First-principles data

SnCuO2 (space group P4mm) / PBE+D3(BJ) (remark: doubtful: it relaxed to a cell whose proportions differ from the given one's by over 8%) / density of states within about 0.2 eV of the Fermi level: 0.440 states/eV per atom / mean Fermi velocity: 3.328 10⁵ m/s
TaIrCo₂ (space group P4/mmm) / DFT (LDA) / density of states within about 0.2 eV of the Fermi level: 0.812 states/eV per atom / mean Fermi velocity: 3.222 10⁵ m/s
SnGe₆Si (space group Cm), +3% biaxial strain in the (001) plane / DFT (LDA) / density of states within about 0.2 eV of the Fermi level: 0.069 states/eV per atom / energy relative to the unstrained cell: 16.50 meV/atom / mean in-plane stress, positive in tension: 3.561 GPa
Ta₂Si (space group I4/mcm), -1.5% biaxial strain in the (100) plane / DFT-PBEsol / density of states within about 0.2 eV of the Fermi level: 0.548 states/eV per atom / energy relative to the unstrained cell: 8.077 meV/atom / mean in-plane stress, positive in tension: -5.609 GPa
Pd3AgCu2Sn2 (space group Pm) / WC / density of states within about 0.2 eV of the Fermi level: 0.387 states/eV per atom
NdVO₃ (space group Pm-3m) / DFT-PBEsol / density of states within about 0.2 eV of the Fermi level: 1.518 states/eV per atom / spin polarisation near the Fermi level: 73.94 % / largest spin moment on one atom: 3.169 μB
Sn₅Ge₂Si₃ (space group R3m), +3% uniaxial strain along [0001] / PBEsol+SOC / density of states within about 0.2 eV of the Fermi level: 0.122 states/eV per atom
B2 ZrRu (space group Pm-3m) / LDA (VWN) / density of states within about 0.2 eV of the Fermi level: 0.317 states/eV per atom / mean Fermi velocity: 6.859 10⁵ m/s / Drude plasma energy (mean over directions): 4.955 eV / resistivity times mean free path, ρλ (mean over directions): 15.90 10⁻¹⁶ Ω m²
Ni₂InSn (space group Fm-3m), -1% biaxial strain in the (001) plane / DFT-PBE / density of states within about 0.2 eV of the Fermi level: 0.336 states/eV per atom / mean Fermi velocity: 7.748 10⁵ m/s / energy relative to the unstrained cell: 1.385 meV/atom
V6SiAs (space group Pm-3), -1% uniaxial strain along [001] / DFT-r2SCAN / density of states within about 0.2 eV of the Fermi level: 0.955 states/eV per atom / energy relative to the unstrained cell: 1.059 meV/atom / uniaxial stress, positive in tension: -2.816 GPa
ReSSe (space group R3m) / WC / density of states within about 0.2 eV of the Fermi level: 0.686 states/eV per atom / mean Fermi velocity: 3.570 10⁵ m/s
Ba2PNbO6 (space group P4/mmm) / RPBE / density of states within about 0.2 eV of the Fermi level: 0.062 states/eV per atom
CoAuSi2 (space group Pmn21), -2.4% uniaxial strain along [100] / DFT-PBEsol / density of states within about 0.2 eV of the Fermi level: 0.376 states/eV per atom
TiMoGe (space group P3m1) / DFT (LDA) / density of states within about 0.2 eV of the Fermi level: 0.690 states/eV per atom / mean Fermi velocity: 2.717 10⁵ m/s
PdB (space group Pnma) / DFT-PBEsol / density of states within about 0.2 eV of the Fermi level: 0.388 states/eV per atom
Ag₃Cu₃Sn₂ (space group Pmm2), -1.5% biaxial strain in the (001) plane, other dimensions held / DFT-PBEsol / density of states within about 0.2 eV of the Fermi level: 0.265 states/eV per atom / energy relative to the unstrained cell: 6.185 meV/atom / mean in-plane stress, positive in tension: -3.936 GPa